First-principles data

When rhombohedral ordered In₀.₇₅Ga₀.₂₅P₀.₅Sb₀.₅ (#160) is calculated with DFT-PBEsol, the density of states within about 0.4 eV of the Fermi level is 0.051 states/eV per atom.

We ran DFT (LDA) on AgInS2 (Pmn21) and found that its density of states within about 0.4 eV of the Fermi level is 0.076 states/eV per atom.

We ran DFT-r2SCAN on platinum at the palladium position (PtPd) in A15 PdTi₃ (1 of 8 replaced) and found that its density of states within about 0.4 eV of the Fermi level is 1.237 states/eV per atom.

We ran optB88-vdW on TaW2S5Se (Cm) and found that its density of states within about 0.4 eV of the Fermi level is 0.388 states/eV per atom.

We ran DFT (LDA) on a neutral nitrogen self-interstitial (Nᵢ) in orthorhombic ordered Zr₀.₇₅Ti₀.₂₅N (#65) (32-site supercell) and found that its density of states within about 0.4 eV of the Fermi level is 0.336 states/eV per atom.

When monoclinic ordered Zr₀.₅Ti₀.₅TeSe (#10) is calculated with r2SCAN+D3(BJ), the density of states within about 0.4 eV of the Fermi level is 0.337 states/eV per atom.

We ran DFT-PBEsol on a neutral manganese self-interstitial (Mnᵢ) in orthorhombic MnRaN₃ (#63) (30-site supercell) and found that its density of states within about 0.4 eV of the Fermi level is 0.425 states/eV per atom, its spin polarisation near the Fermi level is -11.82 %, its net spin moment of the cell is 2.28 μB and its largest spin moment on one atom is 1.549 μB.

When tetragonal Ag₂YMg (#123) is calculated with DFT-PBEsol, the density of states within about 0.4 eV of the Fermi level is 0.617 states/eV per atom, the shear modulus (Hill average) is 26.85 GPa, the Young's modulus (Hill average) is 71.43 GPa, the elastic constant C11 is 85.93 GPa, the elastic constant C12 is 58.19 GPa and the elastic constant C13 is 60.04 GPa.

When aluminum at the gallium position (AlGa) in hexagonal GaAuHf₄N₂ (#187) (1 of 4 replaced) is calculated with v2-sregTM, the density of states within about 0.4 eV of the Fermi level is 0.374 states/eV per atom.

We ran DFT-HSE06 on tetragonal Ti₂HfC₂N (#107) and found that its density of states within about 0.4 eV of the Fermi level is 0.193 states/eV per atom.

When lanthanum at the yttrium position (LaY) (next to 3 As and 3 Te) in trigonal Y₃AsTe₂ (#164) (1 of 12 replaced) is calculated with r2SCAN+SOC, the density of states within about 0.4 eV of the Fermi level is 0.479 states/eV per atom.

When niobium at the titanium position (NbTi) in rock-salt titanium monocarbide (1 of 27 replaced) is calculated with HSEsol, the density of states within about 0.4 eV of the Fermi level is 0.106 states/eV per atom.